DFT results

crystal & symmetry & method & remark & result \\
\hline
BeSc3C2F3 & P63mc & r2SCAN & - & shear modulus 70 GPa; E-modulus 168 GPa \\
CsMgCrF6 & Imma, orthorhombic & r2SCAN+U & the magnetic order is undecided & maximum local magnetic moment 2.40 Bohr magnetons; μ_0M 0.26 T; energetic preference for ferromagnetism over the lowest-lying alternative ordering 0.0 meV per magnetic atom \\
Ni9Ge & P4/m, tetragonal & PBEsol & - & calculated bandgap energy 0.00 eV \\
CoSiTe4 & P1, triclinic & r2SCAN+rVV10 & - & formation energy per atom -0.12 eV/atom \\